DFT results

DFT-r2SCAN predicts that an Ag<sub>Ge</sub> center in Fe<sub>3</sub>Ge (Fm-3m) (on 1 of 8 sublattice sites) has a N(E) within ~0.4 eV of E<sub>F</sub> of 0.801 states/eV per atom, a spin polarization near the Fermi level of -54.44 %, a total spin magnetic moment of the cell of 59.68 Bohr magnetons and a maximum site-projected spin moment of 2.730 Bohr magnetons.
DFT-HSE06 predicts that a Ti<sub>Zr</sub> center (site 3 of 3) in Zr<sub>10</sub>Ga<sub>6</sub>C (P-31m) (Ti doping level: 10%) has a N(E) within ~0.4 eV of E<sub>F</sub> of 0.567 states/eV per atom.
SG4 gives a Cd<sub>Pd</sub> center in Y<sub>3</sub>Pd<sub>2</sub>Al<sub>7</sub> (R-3m) (on 1 of 8 sublattice sites) a N(E) within ~0.4 eV of E<sub>F</sub> of 0.470 states/eV per atom.
HSEsol gives a neutral V<sub>Pd</sub> center in Ti<sub>6</sub>PdAu (Pm-3) (calculated in a cell of 32 atoms) a N(E) within ~0.4 eV of E<sub>F</sub> of 0.713 states/eV per atom.
DFT-PBEsol gives a Ga<sub>In</sub> center (next to 4 In and 8 Ti) in Ti<sub>5</sub>In<sub>3</sub> (Cmmm) (on 1 of 12 sublattice sites) a N(E) within ~0.4 eV of E<sub>F</sub> of 1.206 states/eV per atom.
OFR2 gives Ag substituting for Ni in Ni4CuIn (F-43m) (1 in 16) (remark: not the ground state; doubtful) a N(E) within ~0.4 eV of E<sub>F</sub> of 0.994 states/eV per atom.
vdW-DF-C09 predicts that Y<sub>3</sub>NiAl<sub>3</sub> (P-1) has a N(E) within ~0.4 eV of E<sub>F</sub> of 0.912 states/eV per atom.
DFT-PBEsol predicts that Fe<sub>2</sub>CoNi (P-6m2) has a N(E) within ~0.4 eV of E<sub>F</sub> of 1.551 states/eV per atom, a spin polarization near the Fermi level of 3.15 % and a maximum site-projected spin moment of 2.001 Bohr magnetons.
r2SCAN+rVV10 gives PdPtCo<sub>2</sub>Ge<sub>2</sub> (P4mm) a N(E) within ~0.4 eV of E<sub>F</sub> of 0.601 states/eV per atom, a spin polarization near the Fermi level of -68.81 % and a maximum site-projected spin moment of 1.093 Bohr magnetons.
DFT-PBEsol predicts that a Si<sub>Ge</sub> center (site 1 of 3) in Pt<sub>2</sub>Ni<sub>12</sub>Ge<sub>7</sub> (P-6) (on 1 of 14 sublattice sites) has a N(E) within ~0.4 eV of E<sub>F</sub> of 0.527 states/eV per atom.
mBEEF predicts that a neutral Al<sub>Au</sub> center (9-fold site) in Sr<sub>2</sub>Au<sub>2</sub>Al (C2/m) (calculated in a cell of 30 atoms) has a N(E) within ~0.4 eV of E<sub>F</sub> of 0.604 states/eV per atom.
DFT-r2SCAN gives ordered SrMn<sub>2</sub>Si<sub>1.5</sub>Ge<sub>0.5</sub> (Amm2) a N(E) within ~0.4 eV of E<sub>F</sub> of 0.436 states/eV per atom, a spin polarization near the Fermi level of -9.27 %, a G<sub>H</sub> of 53.58 GPa, a VRH-averaged elastic modulus E of 126.5 GPa, a maximum site-projected spin moment of 3.944 Bohr magnetons and a mixing energy relative to SrMn<sub>2</sub>Ge<sub>2</sub> and SrMn<sub>2</sub>Si<sub>2</sub> in the I4/mmm structure of 0.839 meV atom⁻¹.
DFT-r2SCAN predicts that a Si<sub>Al</sub> center in Sr<sub>3</sub>Al<sub>2</sub>SnO<sub>9</sub> (P-3m1) (Si doping level: 16.7%) (remark: doubtful: the average over energy may be far from the value at the Fermi level itself, and can even change the other way) has a N(E) within ~0.4 eV of E<sub>F</sub> of 0.497 states/eV per atom.
DFT-r2SCAN predicts that a Ni<sub>Pd</sub> center (site 3 of 3) in Pd<sub>5</sub>Au<sub>2</sub>Cu (Pbam) (on 1 of 20 sublattice sites) has a N(E) within ~0.4 eV of E<sub>F</sub> of 0.891 states/eV per atom, a spin polarization near the Fermi level of -6.52 % and a maximum site-projected spin moment of 1.232 Bohr magnetons.
DFT-PBEsol gives a Si<sub>Cu</sub> center in Cu<sub>3</sub>AsS<sub>4</sub> (P-43m) (on 1 of 12 sublattice sites) a N(E) within ~0.4 eV of E<sub>F</sub> of 0.377 states/eV per atom.
DFT-r2SCAN gives a neutral La vacancy (6-fold site) in LaPdNi3B (P6/mmm) (36-atom cell) a N(E) within ~0.4 eV of E<sub>F</sub> of 0.418 states/eV per atom.
BEEF-vdW predicts that Ir<sub>2</sub>AuZn<sub>3</sub> (Cmmm) has a N(E) within ~0.4 eV of E<sub>F</sub> of 0.232 states/eV per atom.
DFT-r2SCAN gives a N<sub>C</sub> center in Hf<sub>2</sub>ZrC<sub>2</sub> (R-3m) (on 1 of 14 sublattice sites) a N(E) within ~0.4 eV of E<sub>F</sub> of 0.457 states/eV per atom.
rVV10 gives an Al<sub>Mo</sub> center (next to 5 Se and 1 Te) in NbMo<sub>3</sub>Se<sub>7</sub>Te (P1) (on 1 of 6 sublattice sites) a N(E) within ~0.4 eV of E<sub>F</sub> of 0.573 states/eV per atom.
DFT-HSE06 predicts that a neutral Pt<sub>In</sub> center in Pt<sub>6</sub>AgIn (P4/mmm) (calculated in a cell of 32 atoms) has a N(E) within ~0.4 eV of E<sub>F</sub> of 0.691 states/eV per atom.
mBEEF predicts that a neutral Ta<sub>V</sub> center in ZrTaV<sub>2</sub>Ge<sub>2</sub> (P4mm) (calculated in a cell of 24 atoms) has a N(E) within ~0.4 eV of E<sub>F</sub> of 0.444 states/eV per atom.
rev-vdW-DF2 predicts that a P<sub>As</sub> center in Rb<sub>4</sub>PtAs<sub>2</sub> (R-3m) (on 1 of 8 sublattice sites) has a N(E) within ~0.4 eV of E<sub>F</sub> of 0.674 states/eV per atom.
DFT (LDA) gives Ti<sub>4</sub>Mo (P-1) a N(E) within ~0.4 eV of E<sub>F</sub> of 1.445 states/eV per atom.
DFT-r2SCAN predicts that a neutral V<sub>Co</sub> center (site 2 of 2) in NbW<sub>2</sub>MoCo<sub>8</sub> (P-4m2) (calculated in a cell of 24 atoms) has a N(E) within ~0.4 eV of E<sub>F</sub> of 1.052 states/eV per atom, a spin polarization near the Fermi level of -23.98 %, a total spin magnetic moment of the cell of 29.22 Bohr magnetons and a maximum site-projected spin moment of 1.893 Bohr magnetons.
r2SCAN-L predicts that Si substituting for As in ScPd5As (P4/mmm) (1 in 4) has a N(E) within ~0.4 eV of E<sub>F</sub> of 0.233 states/eV per atom.
r2SCAN+SOC predicts that Hf<sub>4</sub>GeC<sub>2</sub>Bi (P-6m2) has a N(E) within ~0.4 eV of E<sub>F</sub> of 0.406 states/eV per atom.
DFT-r2SCAN gives a neutral O<sub>i</sub> center in YAl<sub>6</sub> (P4/nbm) (calculated in a cell of 28 atoms) a N(E) within ~0.4 eV of E<sub>F</sub> of 0.258 states/eV per atom.
DFT-r2SCAN predicts that Ti6Ru5Ir (Immm) has a N(E) within ~0.4 eV of E<sub>F</sub> of 0.426 states/eV per atom.
DFT-PBEsol gives an O<sub>C</sub> center (site 2 of 8) in Hf<sub>3</sub>Ta<sub>4</sub>NbC<sub>8</sub> (Cm) (on 1 of 24 sublattice sites) a N(E) within ~0.4 eV of E<sub>F</sub> of 0.272 states/eV per atom.
DFT-HSE06 gives a neutral V<sub>Rh</sub> center in RhPt (P4/nmm) (calculated in a cell of 32 atoms) a N(E) within ~0.4 eV of E<sub>F</sub> of 0.932 states/eV per atom.
DFT-HSE06 gives Al substituting for In in TiAuIn2 (P4/mmm) (1 in 16) a N(E) within ~0.4 eV of E<sub>F</sub> of 0.448 states/eV per atom.
DFT-r2SCAN predicts that Nb<sub>8</sub>Fe<sub>2</sub>PdSb<sub>4</sub> (C2) has a N(E) within ~0.4 eV of E<sub>F</sub> of 0.712 states/eV per atom.